Calculated properties

## quartz (silicon dioxide) (P3$_2$21, trigonal), defect pair of S incorporated on the O sublattice and F incorporated on the O sublattice (S$_{O}$–F$_{O}$), charge 0, spin 1/2, about C1 symmetry, nucleus: O with 2 Si at 1.60 to 1.61 Å, 2.97 Å from the atom with the most spin
r2SCAN on HSE06 geometries results
remark: this charge is never the stable one
¹⁷O quadrupole coupling constant: -5.50 MHz
local spin population from Voronoi analysis: 0.082 electrons

## monoclinic hafnia (P2$_1$/c, monoclinic), defect pair of Sn incorporated on the Hf sublattice and Al incorporated on the Hf sublattice (Sn$_{Hf}$–Al$_{Hf}$), ground-state configuration in each charge state
DFT-HSE06 results
remark: not checked against measurements
lowest of the three principal elastic dipole components, charge -3, Fermi level pinned to the VBM (positive = lattice dilation): 2.0 eV
intermediate principal value of the force dipole tensor (elastic dipole, positive for dilation of the crystal) in the -3 charge state, E$_F$ at the valence band top: 10.2 eV
most positive principal value of the elastic dipole tensor for charge state -3, Fermi level pinned at the VBM (positive for an expansive defect): 27.7 eV